First-principles data

Compound & Space group & System & Method & Remark & Electron affinity χ [eV] & experiment \\
\hline
Zr$_{2}$N$_{2}$ClBr & - & vanadium-for-Zr substitution (site 1 of 2) in a sheet, 1 in 8 & HSEsol & doubtful & 4.68 & - \\
GaSb(110) surface & - & 8.8 Å film & TPSS & - & 3.98 & electron affinity = 4.06 eV (single crystal, (110) face, photoelectric threshold minus gap) \\
α-quartz SiO$_{2}$(0001) surface & P3$_{2}$21 & 7.3 Å film & TPSS & - & 4.50 & SiO2 (phase not stated): electron affinity = 0.9 eV \\
Nowotny–Juza LiZnP(110) surface & - & 18.3 Å film & WC & - & 2.89 & - \\
2H-WTe$_{2}$ & - & two-dimensional (2D) nanosheet, 2 layers & rSCAN & - & 3.78 & - \\
Mg$_{2}$Hg$_{2}$S$_{3}$Se(11$\bar{2}$0) surface & R3m & 8.4 Å film & PBE & - & 4.44 & - \\
MoSSe & P$\bar{3}$m1 & two-dimensional (2D) nanosheet, 3 layers & HSE06@PBE & doubtful & 4.27 & - \\
BN & P$\bar{6}$m2 & two-dimensional (2D) nanosheet, 1 layer & rev-vdW-DF2 & - & 1.68 & BN (cubic, F-43m): electron affinity = -0.3 eV \\
2H-SnS$_{2}$ & P$\bar{3}$m1 & two-dimensional (2D) nanosheet, 5 layers & PBE+D3(BJ) & - & 5.24 & SnS2 (P-3m1): electron affinity = 4.24 eV \\
Ga$_{4}$AlP$_{4}$As(100) surface & Imm2 & 5.8 Å film & MS2 & - & 5.04 & - \\
HfO$_{2}$ & P$\bar{3}$m1 & two-dimensional (2D) nanosheet, 2 layers & LDA & - & 3.35 & HfO2 (phase not stated): electron affinity = 2.7 eV \\
Al$_{2}$GaP$_{2}$As(010) surface & Imm2 & 11.7 Å film & PBE & - & 4.23 & - \\
InTe & P6$_{3}$/mmc & two-dimensional (2D) nanosheet, 3 layers & PBEsol+D3 & - & 4.04 & - \\
Cd$_{2}$Hg$_{3}$SeTe$_{4}$(100) surface & Imm2 & 9.1 Å film & HSE06 & - & 4.01 & - \\
Ga2Al3As5 & Cm & (11-20) surface, 8.0 Å film & HSE06 & - & 3.88 & - \\
InGaAl2N4 (100) surface & I-4 & thickness t = 6.8 Å & r2SCAN+D3(BJ)-ATM & - & 4.62 & - \\